orthorhombic Cu1 Hf1 Ir1 Rh1 (space group Pmmm, No. 47) by r2SCAN -> ε2^inter(0.5 eV) 41, ε2^inter(0.75 eV) 33, ε2^inter(1 eV) 24, ε2^inter(1.25 eV) 14, ε2^inter(1.5 eV) 16, ε2^inter(2 eV) 32
monoclinic Ga3 Nb7 (space group C2/m, No. 12) by r2SCAN -> ε2^inter(0.5 eV) 68, ε2^inter(0.75 eV) 59, ε2^inter(1 eV) 49, ε2^inter(1.25 eV) 42, ε2^inter(1.5 eV) 40, ε2^inter(2 eV) 28